HISS + transition-state theory with a kT/h prefactor run on O vacancy in the vicinity of the a-InGaZnO₄/a-Al₂O₃ interface, 5.1 Å into the amorphous Al2O3 from interface 2, total charge +1, reaction: H in the O vacancy → the vacancy + H on a nearby anion (remark: one path at one site in one model; not checked against measurements) finished: log10 of the zero-point-corrected forward rate per second (at 125 °C) = -13.7, log10 of the zero-point-corrected forward rate per second (at 400 °C) = -2.6, log10 of the zero-point-corrected reverse rate per second (at 125 °C) = 8.3, log10 of the zero-point-corrected reverse rate per second (at 400 °C) = 10.4
HISS + transition-state theory with a kT/h prefactor run on regular Si-O bond near the interface of HfO2/SiO2 on Si0.75Ge0.25(001) strained to Si, 0.5 Å into the amorphous SiO2 from interface 1, the upper (001) face of Si0.75Ge0.25 against SiO2, total charge 0, reaction: Si-O + H2 → Si-H + H-O (remark: one path at one site in one model; may include a change elsewhere in the stack; the reactants have a lower arrangement; not checked against measurements) finished: log10 of the zero-point-corrected forward rate per second (at 125 °C) = -12.8, log10 of the zero-point-corrected forward rate per second (at 400 °C) = -2.1
r²SCAN + transition-state theory with a kT/h prefactor run on regular Si-N bond near the interface of Si3N4 on Si(001), 0.5 Å into the Si from interface 1, total charge 0, reaction: Si-N + H2 → Si-H + H-N (remark: one path at one site in one model; not checked against measurements) finished: log10 of the zero-point-corrected forward rate per second (at 125 °C) = -5.5, log10 of the zero-point-corrected forward rate per second (at 400 °C) = 2.3, log10 of the zero-point-corrected reverse rate per second (at 125 °C) = -4.2, log10 of the zero-point-corrected reverse rate per second (at 400 °C) = 3.0
r²SCAN+rVV10 + transition-state theory with a kT/h prefactor run on ordinary Si-Si bond near the interface between SiO₂ and Si(001) (model 3), 1.6 Å into the Si from interface 1, total charge 0, reaction: Si-Si + HF → Si-F + H-Si (remark: one path at one site in one model; an end point may not be fully relaxed; not checked against measurements) finished: log10 of the zero-point-corrected forward rate per second (at 125 °C) = -7.7, log10 of the zero-point-corrected forward rate per second (at 400 °C) = 0.9, log10 of the zero-point-corrected reverse rate per second (at 125 °C) = -11.5, log10 of the zero-point-corrected reverse rate per second (at 400 °C) = -1.3
HSE06 + transition-state theory with a kT/h prefactor run on a regular Al-O bond near the interface of Al2O3 on Ga-terminated GaAs(001), 1.2 Å into the amorphous Al2O3 from interface 1, the upper cation-terminated (001) face of GaAs against Al2O3, total charge 0, reaction: Al-O + H2 → Al-H + H-O (remark: one path at one site in one model; not checked against measurements) finished: log10 of the zero-point-corrected forward rate per second (at 125 °C) = 3.5, log10 of the zero-point-corrected forward rate per second (at 400 °C) = 7.6, log10 of the zero-point-corrected reverse rate per second (at 125 °C) = 10.6, log10 of the zero-point-corrected reverse rate per second (at 400 °C) = 11.8
HSE06 + transition-state theory with a kT/h prefactor run on Si dangling bond back-bonded to two N and one O near the Si₂N₂O/Si(001) interface, 3.4 Å into the amorphous Si2N2O from interface 2, total charge 0, reaction: Si-F + H2O → Si-OH + HF (remark: one path at one site in one model; not checked against measurements) finished: log10 of the zero-point-corrected forward rate per second (at 125 °C) = -5.2, log10 of the zero-point-corrected forward rate per second (at 400 °C) = 2.4
HISS + transition-state theory with a kT/h prefactor run on O vacancy in the vicinity of the a-InGa₃Zn₂O₈/a-Al₂O₃ interface, 1.7 Å into the amorphous InGa3Zn2O8 from interface 2, total charge +1, reaction: H in the O vacancy → the vacancy + H on a nearby anion (remark: one path at one site in one model; an end point may not be fully relaxed; not checked against measurements) finished: log10 of the zero-point-corrected forward rate per second (at 125 °C) = -10.7, log10 of the zero-point-corrected forward rate per second (at 400 °C) = -0.8
r²SCAN + transition-state theory with a kT/h prefactor run on a Si dangling bond (backed by three N) near the interface of Si3N4 on the polar faces of Al0.25Ga0.75N, 5.1 Å into the amorphous Si3N4 from interface 2, the N face, (000-1), of Al0.25Ga0.75N against Si3N4, total charge 0, reaction: Si-H + HF → Si-F + H2 (remark: one path at one site in one model; not checked against measurements) finished: log10 of the zero-point-corrected forward rate per second (at 125 °C) = -6.7, log10 of the zero-point-corrected forward rate per second (at 400 °C) = 1.5, log10 of the zero-point-corrected reverse rate per second (at 125 °C) = 5.1, log10 of the zero-point-corrected reverse rate per second (at 400 °C) = 8.5